Simulation summary

* CsCdIBr2 in P4/mmm: MACE-MPA-0 (machine-learned potential) (remark: doubtful: the cell and its end members may not have kept one structure) enthalpy of mixing ΔH_mix from the Pm3̄m end members CsCdBr₃ and CsCdI₃ 6.710 meV/atom